{"compound": "Pd3As", "space_group": "Pnma", "method": "HSE06 hybrid DFT", "calculated band gap [eV]": 0.00}
{"compound": "FeSb3 skutterudite", "method": "r2SCAN meta-GGA", "volume [Å³ per atom]": 24.3}
{"compound": "Cs3K3Mg5F16", "space_group": "I4mm", "method": "r²SCAN+rVV10", "bulk modulus [GPa]": 64}
{"compound": "BaYAgSe3", "space_group": "Cmcm", "method": "HSE06 hybrid DFT", "calculated band gap [eV]": 2.11}